{"formula": "amorphous InGaZnO4 (cooled at 3 K/ps)", "case": "O atom (bonded to 2 In and 2 Ga; to 2 In and 1 Ga without the defect; 2.84 Å from the defect) at interstitial H (charge -1; as a hydroxyl; nearest metals Ga at 2.4 Å, In at 2.5 Å, Zn at 2.6 Å, In at 2.6 Å and Ga at 3.5 Å)", "xc": "LAK on r²SCAN geometries", "remark": "such values missed their lab check; a learned potential made the glass; metals trap two of the electrons, and in HSE06 such forms are almost never as stable as charge +1; includes a lasting rearrangement of the glass", "electric quadrupole coupling constant C_Q of the O-17 nucleus [MHz]": 1.71}